Computed values

Formula  Space group  Case  Theory  Result
SnTiPb₂O₆  #25  +1.12% shear, axes [100] and [001]  MACE-MPA-0 (machine-learned potential)  energy relative to the unstrained cell -1.020 meV/atom; shear stress -0.445 GPa
PdPt₄  #166  biaxially strained by -0.8% in the (0001) plane  PBE  strain normal to the (0001) plane 0.914 %
cubic ScN  -  biaxially strained by +1.6% in the (001) plane  PET-MAD-S 1.6 (machine-learned potential)  energy relative to the unstrained cell 7.792 meV/atom; mean in-plane stress, positive in tension 6.723 GPa
ZnHgS₂  #156  -  HSE06@PBE  calculated smallest direct gap 1.458 eV